DFT results

compound  symmetry  case  method  result
Cu₂CoO₄  #227  -  HSEsol  calculated band gap E_g 1.0 eV
FeCo7  Fm-3m  (211) surface  DFT (r2SCAN)  E_surf 2.7 J/m^2
BaV3O8  P21/m  -  r2SCAN+U  maximum atomic magnetic moment μ_max 0.68 μB; μ_0M 0.00 T; magnetic energy difference ΔE = E_other − E_FM (lowest-energy other order) -2 meV per magnetic atom
La₄AsTe₃  #65  -  r2SCAN+rVV10  shear modulus of elasticity 32 GPa; modulus of elasticity in tension 82.2 GPa
Y₄Rh₇As₆  #229  -  DFT (r2SCAN)  magnetization M 0.0 μB/atom
Sr₄Zn  #139  -  DFT (r2SCAN)  calculated band gap E_g 0.0 eV
brownmillerite-type dicalcium aluminate  -  -  evGW0 from r2SCAN  lowest direct quasiparticle bandgap at the evGW₀ level 6.70 eV
Ti₅In₄Al  #123  -  DFT (PBEsol)  bulk resistivity times mean free path, ρ_0λ 12.5 10⁻¹⁶ Ω m²; resistivity times electron mean free path along the axis where the product is smallest 9.3 10⁻¹⁶ Ω m²; ρλ along the worst axis 41.5 10⁻¹⁶ Ω m²; spin polarization of the current (negative for minority spin) 0.00 %
Sn₃Ge(210) surface  #115  -  DFT (r2SCAN)  E_surf 0.7 J/m^2
Cs3CoF5  I4/mcm  -  hybrid DFT (HSE06)  calculated smallest direct band-gap energy E_g,dir 5.11 eV; crystal density 4.38 g/cm³; energy above the convex hull of competing phases 15 meV per atom
V₃Cr₂Ga(112̄1) surface  #164  spin-unpolarized  DFT (PBEsol)  E_surf 3.0 J/m^2
MgCo₂Mn₂O₈  #44  -  r2SCAN+U  bulk modulus B 160 GPa